Simulation summary

With PBE, we obtain for ordered Si0.5Sn0.5 (#160) (remark: doubtful) a N(E) within ~0.4 eV of E_F of 0.144 states/eV per atom. Calculations on VTaNb2N4 (vanadium tantalum niobium nitride) (#187) (P-6m2 atomic arrangement with 9% mixed pairs) with PBEsol yield a N(E) within ~0.4 eV of E_F of 0.171 states/eV per atom and an energy per atom referenced to the P3m1-ordered phase with 9% unlike pairs of -0.142 meV/atom. With PBEsol, we obtain for HfVO4 (hafnium vanadium oxide) (#7) (AFM stacking of FM (001) layers) a N(E) within ~0.4 eV of E_F of 0.413 states/eV per atom, a largest local magnetic moment (spin contribution) of 0.611 μ_B and an energy relative to the ferromagnetically initialized configuration of 62.01 meV per V atom. With PBEsol, we obtain for Zr5SiSn3 (#193) (using the Zr5CuSn3 cell parameters) a N(E) within ~0.4 eV of E_F of 0.586 states/eV per atom.